formula, space group, system, functional, remark, result
SrYCoO4, I4mm, "(100) surface, 5.5 Å film", PBEsol, -, D(E) averaged from about 0.2 eV below to about 0.2 eV above EF 0.536 states/eV per atom
MoGeSi, I4mm, "(110) surface, 11.5 Å film", WC, -, D(E) averaged from about 0.2 eV below to about 0.2 eV above EF 0.531 states/eV per atom
3R-NbS2, -, "isolated sheet, number of layers: 4", PBE+D3(BJ), -, D(E) averaged from about 0.2 eV below to about 0.2 eV above EF 0.849 states/eV per atom
MoRu(11-20) surface, No. 187, t_film = 6.9 Å, r²SCAN, -, D(E) averaged from about 0.2 eV below to about 0.2 eV above EF 1.111 states/eV per atom
Pd2InAs(1 0 0) surface, No. 31, t_film = 5.3 Å, r²SCAN, -, D(E) averaged from about 0.2 eV below to about 0.2 eV above EF 0.409 states/eV per atom
marcasite FeTe2(0 0 1) surface, -, t_film = 5.8 Å, PBEsol, doubtful, D(E) averaged from about 0.2 eV below to about 0.2 eV above EF 1.248 states/eV per atom
ZrTe2, No. 164, "isolated sheet, number of layers: 4", LDA (VWN), -, D(E) averaged from about 0.2 eV below to about 0.2 eV above EF 0.342 states/eV per atom
B2 RuTi, -, -, r²SCAN, -, D(E) averaged from about 0.2 eV below to about 0.2 eV above EF 0.238 states/eV per atom; Fermi velocity averaged over the Fermi surface 6.566 10⁵ m/s
PtBi2(1 0 0) surface, No. 139, t_film = 6.8 Å, PBE, -, D(E) averaged from about 0.2 eV below to about 0.2 eV above EF 0.602 states/eV per atom
AgCoAl(1 1 0) surface, No. 107, t_film = 6.1 Å, PBEsol, -, D(E) averaged from about 0.2 eV below to about 0.2 eV above EF 0.930 states/eV per atom
NiAl(1 1 0) surface, No. 198, t_film = 9.8 Å, PBE, -, D(E) averaged from about 0.2 eV below to about 0.2 eV above EF 0.522 states/eV per atom
TaC, -, "slab cut parallel to the (110) plane, around 10 angstroms thick, outermost tantalum swapped out for zirconium", PW91, -, D(E) averaged from about 0.2 eV below to about 0.2 eV above EF 0.334 states/eV per atom